crystal & space group & functional & result \\
\hline
BiMg$_{2}$VO$_{6}$ & Pnma, orthorhombic & DFT-r2SCAN & calculated least direct gap slope with log volume 2.34 eV; hydrostatic bulk modulus 83.0 GPa \\
C$_{5}$H$_{4}$CuN$_{3}$O & Pnma, orthorhombic & r²SCAN+rVV10 & calculated least direct gap slope with log volume -0.58 eV; hydrostatic bulk modulus 20.3 GPa \\
Mn$_{2}$HfSe$_{6}$ & C2/m, monoclinic & r²SCAN+rVV10 & calculated least direct gap slope with log volume 0.42 eV; log moment slope with log volume 0.31; hydrostatic bulk modulus 27.5 GPa \\
Tl$_{5}$BiS$_{4}$ & C2/m, monoclinic & r²SCAN+rVV10 & calculated least direct gap slope with log volume 0.67 eV; hydrostatic bulk modulus 24.2 GPa \\
VO(AsO$_{4}$) & P2$_{1}$/c, monoclinic & DFT-r2SCAN & calculated least direct gap slope with log volume -0.58 eV \\
SrCuTaS4 & P21/m & r²SCAN+rVV10 & calculated least direct gap slope with log volume 1.04 eV; hydrostatic bulk modulus 12.7 GPa \\
AlAsO3 & R-3 & r²SCAN+rVV10 & calculated least direct gap slope with log volume 2.37 eV; hydrostatic bulk modulus 28.7 GPa \\
InGeO$_{3}$ & C2/c, monoclinic & DFT-r2SCAN & calculated least direct gap slope with log volume -1.42 eV; hydrostatic bulk modulus 97.3 GPa \\